* TiHfSb in I4mm, no. 107: PBEsol room-temperature resistivity 47.0 μΩ·cm
* CaAl2La in Fm-3m, no. 225: r2SCAN (remark: doubtful: two programs disagree under PBEsol) room-temperature resistivity 51.7 μΩ·cm
* Sc3HfAl8 in P3m1, no. 156: r2SCAN room-temperature resistivity 23.8 μΩ·cm
* Hf2GaC in R-3m, no. 166: r2SCAN room-temperature resistivity 17.7 μΩ·cm
* Ta2N in P-31m: PBEsol room-temperature resistivity 26.7 μΩ·cm; vs measured: Ta2N (hexagonal): resistivity 263 μΩ cm
* TiRh2Zn in P4/mmm, no. 123: PBEsol room-temperature resistivity 19.3 μΩ·cm
* VIr3 in P63/mmc: r2SCAN room-temperature resistivity 12.0 μΩ·cm
* Zr2Nb2Pd in I4/mmm, no. 139: PBEsol room-temperature resistivity 27.1 μΩ·cm